An O atom (bonded to 3 In; 3.52 Å from the defect) at an O vacancy holding one H (charge -1; as H on metal; the missing O was bonded to 2 In and 1 Zn; nearest metals In at 1.6 Å, In at 1.8 Å, Zn at 2.2 Å, Zn at 2.6 Å and In at 3.4 Å) in low-density a-InGaZnO4 (ρ = 5.24 g/cm³) was studied in HSE06 on r2SCAN geometries (remark: such values missed their lab check; a learned potential made the glass; metals trap two of the electrons, and in HSE06 such forms are almost never as stable as charge +1; the sign means little, as η is near 1), where its quadrupole coupling C_Q of ¹⁷O equals 2.05 MHz.

An O atom (bonded to 1 In and 2 Ga; 2.75 Å from the defect) at an O vacancy holding one H (charge +1; as H on metal; the missing O was bonded to 2 In and 1 Ga; nearest metals Ga at 1.8 Å, In at 2.2 Å, In at 2.4 Å, Ga at 3.4 Å and Zn at 3.5 Å) in amorphous indium gallium zinc oxide with an atomic ratio of In:Ga:Zn = 3:1:2 was studied in HSE06 on r2SCAN geometries (remark: such values missed their lab check; a learned potential made the glass), where its quadrupole coupling C_Q of ¹⁷O equals 4.60 MHz.

Within r2SCAN, an O atom (bonded to 3 In and 1 Zn; 3.15 Å from the defect) at interstitial H (charge +1; as a hydroxyl; nearest metals Zn at 2.3 Å, Zn at 2.4 Å, In at 2.4 Å, Zn at 2.4 Å and In at 2.8 Å) in amorphous In-Zn oxide (In:Zn = 1:2) (remark: such values missed their lab check; a learned potential made the glass) is found to have a quadrupole coupling C_Q of ¹⁷O of -2.23 MHz and a field-gradient asymmetry η of 0.76.

Within LAK on r2SCAN geometries, an O atom (bonded to 2 In and 1 Ga; 2.51 Å from the defect) at interstitial H (charge -1; as H on metal; nearest metals In at 1.9 Å, In at 2.0 Å, Ga at 2.8 Å, Ga at 3.0 Å and In at 3.3 Å) in amorphous indium gallium zinc oxide with an atomic ratio of In:Ga:Zn = 2:2:1 (remark: such values missed their lab check; a learned potential made the glass; usually not the lowest form at this charge) is found to have a quadrupole coupling C_Q of ¹⁷O of 4.95 MHz.

Within HSE06 on r2SCAN geometries, an O atom (of a hydroxyl; neighbours In at 2.15 Å (which has 6 O), In at 2.24 Å (6 O), In at 2.39 Å (5 O); H at 0.981 Å; 0.98 Å from the defect) at interstitial H (charge +1; as a hydroxyl; nearest metals Ga at 2.6 Å, In at 2.6 Å, Ga at 2.7 Å, In at 2.8 Å and In at 3.0 Å) in amorphous indium gallium zinc oxide with an atomic ratio of In:Ga:Zn = 2:3:1 (remark: such values missed their lab check; a learned potential made the glass) is found to have a quadrupole coupling C_Q of ¹⁷O of -5.39 MHz and a field-gradient asymmetry η of 0.05.

An O atom (bonded to 2 Ga and 1 Zn; 2.71 Å from the defect) at an O vacancy holding two H (charge 0; as two H on metals; the missing O was bonded to 1 Ga and 3 Zn; nearest metals Ga at 1.8 Å, Zn at 2.0 Å, Zn at 2.2 Å, Zn at 2.2 Å and Ga at 3.0 Å) in amorphous indium gallium zinc oxide with an atomic ratio of In:Ga:Zn = 1:3:2 was studied in LAK on r2SCAN geometries (remark: such values missed their lab check; a learned potential made the glass), where its quadrupole coupling C_Q of ¹⁷O equals 4.42 MHz.

An O atom (neighbours In at 2.20 Å (which has 5 O), In at 2.21 Å (5 O), In at 2.30 Å (5 O), In at 2.37 Å (5 O); 2.26 Å from the defect) at an O vacancy holding one H (charge +1; as H on metal; the missing O was bonded to 4 In; nearest metals In at 1.9 Å, In at 2.3 Å, In at 2.3 Å, In at 2.4 Å and In at 3.8 Å) in amorphous indium gallium zinc oxide with an atomic ratio of In:Ga:Zn = 5:1:6 was studied in LAK on r2SCAN geometries (remark: such values missed their lab check; a learned potential made the glass), where its quadrupole coupling C_Q of ¹⁷O equals 2.09 MHz and its field-gradient asymmetry η equals 0.53.

An O atom (bonded to 2 In and 2 Zn at 2.00 to 2.21 Å) in amorphous indium gallium zinc oxide with an atomic ratio of In:Ga:Zn = 5:1:3 (defect-free quenched configuration #4) was studied in LAK on r2SCAN geometries (remark: such values missed their lab check; a learned potential made the glass), where its quadrupole coupling C_Q of ¹⁷O equals -2.94 MHz.

An O atom (bonded to 3 In; 1.87 Å from the defect) at interstitial H (charge -1; as a hydroxyl; nearest metals Zn at 2.5 Å, Zn at 2.6 Å, In at 2.6 Å, In at 2.6 Å and In at 2.8 Å) in indium zinc oxide (amorphous, 2 In per 1 Zn) was studied in r2SCAN (remark: such values missed their lab check; a learned potential made the glass; it may ionize in a larger cell; metals trap two of the electrons, and in HSE06 such forms are almost never as stable as charge +1; includes a lasting rearrangement of the glass), where its quadrupole coupling C_Q of ¹⁷O equals 3.86 MHz and its field-gradient asymmetry η equals 0.60.

Within HSE06 on r2SCAN geometries, an O atom (bonded to 1 In and 1 Ga at 1.79 to 2.01 Å) in amorphous In-Ga-Zn oxide (In:Ga:Zn = 4:2:3) (defect-free, quenched sample 4) (remark: such values missed their lab check; a learned potential made the glass; the sign means little, as η is near 1) is found to have a quadrupole coupling C_Q of ¹⁷O of -5.46 MHz.

Within r2SCAN, an O atom (bonded to 2 In and 2 Zn; 3.71 Å from the defect) at interstitial H (charge -1; as a hydroxyl; nearest metals In at 2.3 Å, Zn at 2.4 Å, In at 2.5 Å, Zn at 2.5 Å and In at 2.7 Å) in amorphous In-Ga-Zn oxide (In:Ga:Zn = 4:1:1) (remark: such values missed their lab check; a learned potential made the glass; it may ionize in a larger cell; metals trap two of the electrons, and in HSE06 such forms are almost never as stable as charge +1; the sign means little, as η is near 1) is found to have a quadrupole coupling C_Q of ¹⁷O of 1.65 MHz and a field-gradient asymmetry η of 0.99.

Within HSE06 on r2SCAN geometries, an O atom (bonded to 1 In, 1 Ga and 1 Zn; 2.62 Å from the defect) at interstitial H (charge +1; as a hydroxyl; nearest metals In at 2.5 Å, Zn at 2.5 Å, Zn at 2.5 Å, Ga at 2.9 Å and In at 3.2 Å) in amorphous In-Ga-Zn oxide (In:Ga:Zn = 1:1:2) (remark: such values missed their lab check; a learned potential made the glass) is found to have a quadrupole coupling C_Q of ¹⁷O of 6.08 MHz.